Computed values

With LDA, we obtain for rhombohedral AlGaSb2 (No. 160) a computed band-gap energy of 0.23 eV.
Calculations on a (100) film of NaAlSi (about 8 Å thick) with LDA yield an EA of 3.48 eV.
With rev-vdW-DF2, we obtain for a (11-20) film of GeTe (about 13 Å thick, with Cd for the outermost Ge) a computed min. direct gap of 0.915 eV.
With r²SCAN, we obtain for neutral antisite In on the Sc sublattice (site 1 of 2) in monoclinic In3Sc4N7 (No. 12) (28-atom cell) an average outward relaxation of the first-neighbor shell around the defect of 0.045 Å and a maximum host-atom displacement of 0.072 Å.
Calculations on LiBiCl4 (C2/m) with r²SCAN+D3(BJ) (remark: doubtful) yield a conduction-band effective mass of 0.77 m₀.
Calculations on monoclinic Nb2Y5LaO14 (No. 12) with r²SCAN yield a calculated density of 5.619 g cm⁻³, a mean nearest-neighbor separation of 2.093 Å, a unit-cell edge length a of 7.374 Å, a lattice constant b of 10.58 Å, a c of 7.526 Å and an interaxial angle β in the conventional cell of 90.05 degrees.
Calculations on a two-dimensional crystal of trigonal MoYSe3 (No. 156) (2 layers) with PBE+D3(BJ) yield a mean nearest-neighbor separation of 2.548 Å, a distance between the outermost atomic planes of 16.16 Å and an average layer-to-layer distance of 9.521 Å.
With PBEsol, we obtain for a (100)-oriented film of lithium vanadium oxyfluoride (about 9 Å thick (on the ordered crystal's own axes), with Fe for the outermost V) a net magnetic moment μ of 0.32 μB/atom.
With r²SCAN+D4, we obtain for a two-dimensional crystal of Al6TeSe3S2 (remark: doubtful) an EA of 3.78 eV.
Calculations on the (010) face of oP10-chromium tetraboride (8.2 Å film) with r²SCAN yield a work function Φ of 5.97 eV.
With PBE, we obtain for the (100) face of orthorhombic NiPtFe (No. 44) (5.4 Å film) a computed band-gap energy of 0.00 eV.
Calculations on tetragonal K2NO8I (No. 119) with PBEsol (remark: doubtful: it includes the strain energy of another functional's geometry) yield an enthalpy of formation of -0.50 eV atom⁻¹.